Task: estimate the GGA-PBEsol result for a (111) superlattice composed of the perovskites SrTiO$_{3}$ and SrHfO$_{3}$ ((m, n) = (1, 3) cation layers, stress σ = 0, space group P21/c) (remark: not checked against measurements).
Answer: lowest zone-center optical phonon (40-atom cell, no LO-TO splitting) 72 cm-1 and highest zone-center optical phonon (40-atom cell, no LO-TO splitting) 822 cm-1

Task: estimate the transition-state theory on rev-vdW-DF2//r²SCAN+rVV10 result for the reaction SiPh(OMe)3 → C9H13O3Si* + H* (by C-H scission; SiPh(OMe)3 = trimethoxy(phenyl)silane) on clean (110) facet of W (lateral cell area 1.13 nm², under 10 Pa of gas) (remark: this method missed its lab check on sticking probabilities; assumes that the H is carried off; crowded by its periodic images; with estimated vibrations).
Answer: log10 of the net rate per site in s⁻¹, ignoring competing reactions (150 °C) 3.9, log10 of the net rate per site in s⁻¹, ignoring competing reactions (250 °C) 4.2, log10 of the net rate per site in s⁻¹, ignoring competing reactions (350 °C) 4.2 and log10 of the net rate per site in s⁻¹, ignoring competing reactions (450 °C) 4.1

Q: What does r²SCAN give for a Zn atom (bonded to 4 O and 1 H; to 4 O without the defect; 2.10 Å from the defect) at interstitial H (charge -1; as H on metal; nearest metals In at 1.8 Å, Zn at 2.1 Å, In at 2.8 Å, Ga at 3.1 Å and Zn at 3.3 Å) in amorphous phase of InGaZnO$_{4}$ (270 K/ps quench) (remark: not checked against measurements; a learned potential made the glass; usually not the lowest form at this charge; includes a lasting rearrangement of the glass; without the cell's charged background, about 0.2 eV higher per unit of positive charge; with the core hole its sign may differ)?
A: The initial-state Zn 1s binding-energy shift (relative to its element's mean in the defect-free film) is -0.62 eV and the initial-state Zn 1s binding-energy shift (relative to the same atom without the defect) is 0.00 eV.

Task: estimate the harmonic transition-state theory on r²SCAN+rVV10//rev-vdW-DF2 result for *CHOH → *HCO + *H over Ir(211) (remark: the same calculation in rev-vdW-DF2 missed its lab check on barriers).
Answer: log10 of the forward rate constant in s⁻¹ (200 °C) 7.3, log10 of the forward rate constant in s⁻¹ (300 °C) 8.3, log10 of the forward rate constant in s⁻¹ (400 °C) 9.1 and log10 of the backward rate constant in s⁻¹ (300 °C, per site at unit coverages) 1.4

Task: estimate the RPBE on rescaled r²SCAN geometries result for an isolated 0.21 nm thick (110) slab of ruthenium monosilicide (RuSi) (space group Pm$\bar{3}$m, cubic) (1 ML thick).
Answer: largest atomic magnetic moment 1.04 μB, lowest atomic magnetic moment (negative if opposed to the largest) -0.04 μB and net sum of the atomic magnetic moments (per 2-atom cell) 1.00 μB

Q: What does r²SCAN + Landauer transport give for O_i at the (131) twin boundary in TiSi$_{2}$ (C54) (1.37 nm⁻² solute, setting a < b < c) (remark: this method missed its lab check on pure metals' clean boundaries; may not be converged)?
A: The specific resistance added to the clean boundary's is -0.15 fΩ m², the specific resistance is 1.79 fΩ m², the mean electron reflection probability is 52.8 % and the Landauer conductance per area is 0.2945 ×10¹⁵ S/m².

Task: estimate the RPBE + defect scattering theory result for Al-site Ti (TiAl) in CuAl (space group C2/m, monoclinic) (4i Wyckoff site of Al, closest atom Cu at a distance of 2.50 Å, unit cell with β = 125°) (remark: not checked against measurements).
Answer: residual resistivity in the dilute limit (averaged over directions) 19.1 μΩ cm per at.%

Task: estimate the RPBE//rev-vdW-DF2 result for *MoO(OH)Br$_{2}$ → *MoO$_{2}$Br$_{2}$ + *H over Mo(111) (remark: this method puts whole depositions too far uphill).
Answer: reaction energy (each species adsorbed separately) -0.94 eV

Task: estimate the ωB97M-V without VV10//ωB97X-D3(BJ) result for gaseous Hf(NMe2)(OH) (name: (dimethylamido)(hydroxo)hafnium).
Answer: dipole moment 1.87 D

Task: estimate the r²SCAN with semicore states result for a Ga atom (bonded to 5 O at 1.86 to 2.08 Å) in amorphous indium gallium oxide with an atomic In:Ga ratio of 1:2 (pristine, quenched model 2) (remark: such values missed their lab check; a learned potential made the glass).
Answer: quadrupole coupling C_Q of ⁷¹Ga -16.3 MHz

Task: estimate the ωB97M-V//ωB97X-D3(BJ) result for the gas-phase dissociation W(CF3)F5⁺ (rearranged) → W(CF3)F4 + F⁺ (remark: not checked against measurements).
Answer: dissociation energy at 0 K 12.58 eV

Q: What does RPBE//rev-vdW-DF2 give for AlBrCl$_{3}$ on Al/Sc-terminated Al$_{3}$Sc(111) (remark: the same calculation in rev-vdW-DF2 missed its lab check)?
A: The formation energy (against Al(s), HBr(g), HCl(g) and H2(g)) is -4.70 eV.